Formula & Symmetry & Case & Method & Remark & Surface energy per unit area [J/m2] & lab value \\
\hline
BaSrBi & Imm2 & (010) surface, 10.6 Å film & PET-MAD-S 1.6 (machine-learned potential) & - & 0.5 & - \\
(110)-oriented Heusler LiPd$_{2}$Ga surface & Fm$\bar{3}$m, No. 225 & 8.4 Å film & PET-MAD-S 1.6 (machine-learned potential) & - & 1.2 & - \\
(001)-oriented monoclinic Ag$_{2}$CO$_{3}$ surface & - & 5.0 Å film & DFT (PBE) & - & 0.3 & - \\
NiZnSe2 & R-3m & (11-20) surface, 3.6 Å film & DFT (PBE) & - & 0.3 & - \\
(001)-oriented TiO$_{2}$ surface & Pnma, No. 62 & 4.5 Å film & DFT (PBE) & - & 0.7 & TiO2 (rutile, P42/mnm): mean surface energy 2.2 J/m² (anhydrous surface) \\
(100)-oriented InGaAlSb$_{3}$ surface & Imm2, No. 44 & 6.7 Å film & PET-MAD-S 1.6+D3(BJ) (machine-learned potential) & - & 0.7 & - \\
(100)-oriented Ni$_{2}$InBi surface & Pmn2$_{1}$, No. 31 & 8.1 Å film & DFT (PBEsol) & - & 1.0 & - \\
(11$\bar{2}$0)-oriented AlBN$_{2}$ surface & R3m, No. 160 & 5.7 Å film & DFT-LDA & doubtful: it includes the strain energy of another functional's geometry & 1.5 & - \\
(100)-oriented Ga$_{6}$P$_{3}$Sb$_{2}$As surface & C2, No. 5 & 12.3 Å film & r2SCAN meta-GGA & - & 0.6 & - \\
(001)-oriented tetragonal MoO$_{2}$ surface & - & 6.3 Å film & SevenNet-0 (machine-learned potential) & - & 1.5 & - \\
(11$\bar{2}$0)-oriented CdHgBe$_{2}$S$_{4}$ surface & P3m1, No. 156 & 3.7 Å film & DFT (PBEsol) & - & 0.2 & - \\
(110)-oriented PtNi$_{3}$Al$_{4}$ surface & P4/mmm, No. 123 & 4.1 Å film & DFT-LDA & doubtful: it includes the strain energy of another functional's geometry & 2.0 & - \\
(11$\bar{2}$0)-oriented LaYS$_{3}$ surface & P3m1, No. 156 & 6.7 Å film & DFT (PBEsol) & - & 0.8 & - \\
(11$\bar{2}$0)-oriented ordered In$_{0.5}$Ga$_{0.5}$Bi surface & P3m1, No. 156 & 9.2 Å film & MACE-MPA-0 (machine-learned potential) & - & 0.2 & - \\
(100)-oriented FeMoAs$_{2}$ surface & Pmn2$_{1}$, No. 31 & 8.4 Å film & DFT (PBE) & - & 1.4 & - \\
GaAlO3 & R-3 & (0001) surface, 17.7 Å film & DFT (PBE) & doubtful: it includes the strain energy of another functional's geometry & 1.3 & - \\